- Cr2S3O10 [P2_1/m, No. 11]: r²SCAN magnetization M 0.00 μ_B/atom
- NbTi2O6 [C222]: PBE magnetization M 0.10 μ_B/atom
- Mn3SnO [P-4m2]: optB88-vdW magnetization M 0.00 μ_B/atom
- CoPd [P-6m2, No. 187], constrained to the CoFe lattice: r²SCAN+rVV10 magnetization M 1.05 μ_B/atom; vs experiment: unstrained CoPd (Fm-3m): saturation moment per atom = 1.16 μB (extrapolated to 0 K and infinite field, magnetic induction)
- MoMn [Cmmm, No. 65]: MS2 magnetization M 0.66 μ_B/atom
- double perovskite barium nickel tungstate: PBEsol magnetization M 0.20 μ_B/atom
- BaSrTiRuO6 [P4mm, No. 99], (110) in-plane biaxial strain of -2.25%: LAK (remark: doubtful) magnetization M 0.20 μ_B/atom
- Fe4Co5Ni [P4/mmm], +3% uniaxial strain along [100]: PBEsol magnetization M 1.95 μ_B/atom
- SrRu2HfO6 [Fm-3m, No. 225]: PBEsol magnetization M 0.17 μ_B/atom
- ordered MnGa0.6Al0.4 [C2/m, No. 12]: PBEsol magnetization M 1.22 μ_B/atom
- Hf2CoNi3Si4 [C222, No. 21]: PBE magnetization M 0.10 μ_B/atom
- Ca2TiMoO6 [I4/m]: PBE (remark: doubtful) magnetization M 0.03 μ_B/atom
- VNbO4 [I-4m2, No. 119], magnetic moments reversed on every other (110) plane: PBEsol magnetization M 0.00 μ_B/atom
- VMnAl2B2 [Amm2, No. 38]: PBE magnetization M 0.11 μ_B/atom
- K7MnAs4 [Pmn2_1, No. 31]: PBE magnetization M 0.17 μ_B/atom
- VSe2, sheet: WC magnetization M 0.26 μ_B/atom
- FeCo2 [C2/m]: PBEsol magnetization M 1.90 μ_B/atom
- CsMnCl3 (caesium manganese chloride) [R-3m, No. 166], +1.5% strain applied along the [1-100] axis: PBEsol (remark: not the ground state) magnetization M 1.00 μ_B/atom
- Ba2FeTaO6 (barium iron tantalate) [P4/mmm, No. 123], -1.5% strain applied along the [110] axis: PBEsol (remark: not the ground state) magnetization M 0.38 μ_B/atom
- Li2MnC2O6 [P21/c]: PBE+U magnetization M 0.00 μ_B/atom
- Fe2CoNiB4 [Pm, No. 6]: LDA magnetization M 0.11 μ_B/atom
- Co3Te4 [Fd-3m, No. 227], (001) in-plane biaxial strain of +3%: r²SCAN magnetization M 0.17 μ_B/atom
- Cs2RbFeO3 [P2_13, No. 198]: r²SCAN magnetization M 0.00 μ_B/atom
- ilmenite-type manganese metastannate [R-3, No. 148], (0001) in-plane biaxial strain of -3%: PBEsol magnetization M 0.00 μ_B/atom
- La2RuAlO6 [I4/m, No. 87]: WC magnetization M 0.10 μ_B/atom
- Co3Cu3Ni2 [Pmm2]: LAK magnetization M 0.88 μ_B/atom
- VHfF7 [P2_1, No. 4]: r²SCAN magnetization M 0.22 μ_B/atom
- FePtNi2 [Pmmm, No. 47]: AM05 magnetization M 1.07 μ_B/atom
- MnHgS2 [P-4m2]: LDA (remark: not the ground state) magnetization M 1.24 μ_B/atom
- RbKCoF4 [P-1, No. 2]: PBE+U magnetization M 0.43 μ_B/atom
- Fe6GaSb [P-6m2, No. 187], magnetic moments reversed on every other (0001) plane: r²SCAN magnetization M 0.06 μ_B/atom
- FeCuPdNi [Pmm2, No. 25]: PBE magnetization M 1.04 μ_B/atom